* LiZr2S3 (P321): DFT-r2SCAN magnetic moment per atom 0.00 μB/atom
* Zn$_3$O$_2$Te (P1): r2SCAN+rVV10 magnetic moment per atom 0.01 μB/atom
* SnS$_3$ (P2$_1$2$_1$2): r2SCAN+rVV10 magnetic moment per atom 0.00 μB/atom
* perovskite LaVO$_3$ (Pnma): DFT-r2SCAN magnetic moment per atom 0.00 μB/atom
* Ti$_4$MnInGaAl (Pmmm): DFT-r2SCAN magnetic moment per atom 0.06 μB/atom
* Ti$_2$SeS$_2$ (C2/m): r2SCAN+rVV10 magnetic moment per atom 0.01 μB/atom
* Li2Fe(O2)(PO4) (P21/m): r2SCAN+U magnetic moment per atom 0.00 μB/atom
* Ba$_5$Pb$_2$Te$_4$ (R$\bar{3}$m): DFT-r2SCAN magnetic moment per atom 0.00 μB/atom
* Bi2Se2S (Pnma): r2SCAN+rVV10 magnetic moment per atom 0.00 μB/atom
* SrZnNiO$_3$ (Pmmn): r2SCAN+U magnetic moment per atom 0.00 μB/atom
* Ba2Sr4V3W3O18 (R-3): r2SCANh (remark: the magnetic order is undecided) magnetic moment per atom 0.00 μB/atom
* NdZn$_{11}$ (Pm$\bar{3}$m): DFT-r2SCAN (remark: 4f moments left out) magnetic moment per atom 0.00 μB/atom
* Bi$_2$Po$_2$S (R$\bar{3}$m): r2SCAN+D4 magnetic moment per atom 0.00 μB/atom
* Na$_3$PbS (R$\bar{3}$m): r2SCAN+rVV10 magnetic moment per atom 0.00 μB/atom
* RuIrTaSe$_6$ (Pmn2$_1$): r2SCAN+rVV10 (remark: the magnetic order is undecided) magnetic moment per atom 0.04 μB/atom
* InZr$_3$N$_5$ (P6$_3$/mmc): DFT-r2SCAN magnetic moment per atom 0.00 μB/atom
* NaBaP (P6$_3$/mmc): DFT-r2SCAN magnetic moment per atom 0.00 μB/atom
* LaBiSnS5 (Pmc21): r2SCAN+rVV10 magnetic moment per atom 0.00 μB/atom
* Ba$_2$SrGe$_2$ (Pm): DFT-r2SCAN magnetic moment per atom 0.00 μB/atom
* LaInGa2O6 (P212121): DFT-r2SCAN magnetic moment per atom 0.00 μB/atom
* KNaTiF$_6$ (P6$_3$/mmc): DFT-r2SCAN magnetic moment per atom 0.00 μB/atom
* CoZrRuO6 (P21): r2SCAN+U (remark: the magnetic order is undecided) magnetic moment per atom 0.00 μB/atom
* SiS3 (Cm): r2SCAN+rVV10 magnetic moment per atom 0.00 μB/atom
* Ba$_2$La$_2$NiAs$_4$ (P2$_1$/m): DFT-r2SCAN magnetic moment per atom 0.00 μB/atom
* ScCuSn (F-43m): DFT-r2SCAN magnetic moment per atom 0.00 μB/atom
* CoInSn$_2$ (Imma): DFT-r2SCAN magnetic moment per atom 0.00 μB/atom
* HfGeF$_8$ (P2$_1$/c): r2SCAN+rVV10 magnetic moment per atom 0.00 μB/atom
* Ru$_3$Pd (Cmcm): DFT-r2SCAN magnetic moment per atom 0.00 μB/atom
* Mn6GaGe (I-4m2): DFT-PBEsol (remark: the magnetic order is undecided) magnetic moment per atom 0.00 μB/atom
* MgVO$_2$ (P2$_1$/c): DFT-r2SCAN magnetic moment per atom 0.00 μB/atom
* Mo$_3$GeAs$_4$ (P$\bar{4}$n2): r2SCAN+rVV10 magnetic moment per atom 0.00 μB/atom
* MgCoS$_2$ (Cm): r2SCAN+rVV10 magnetic moment per atom 0.00 μB/atom